Computed values

MACE-MPA-0 (machine-learned potential) predicts that Cu2GeS3 (Imm2) (-0.75% uniaxial strain parallel to [010]) has an E(ε) − E(0) of 0.302 meV per atom and a stress along the uniaxial loading direction (positive for tension) of -0.684 GPa.
TM predicts that Ba2ZrTiO6 (Fm-3m) (+1.5% uniaxial strain along [111], other dimensions held) has an E(ε) − E(0) of 2.674 meV per atom and a stress along the uniaxial loading direction (positive for tension) of 4.398 GPa.
PET-OMat-S (machine-learned potential) predicts that Ta7Mo (Cmmm) (-2.4% equibiaxial strain in (010)) has an E(ε) − E(0) of 13.32 meV per atom and a mean biaxial stress (tension positive) of -5.297 GPa.
HSE gives Ba2LiAuAs2 (P-6m2) (+2% biaxial strain in the (10-10) plane, other dimensions held) an E(ε) − E(0) of 6.907 meV per atom and a mean biaxial stress (tension positive) of 1.944 GPa.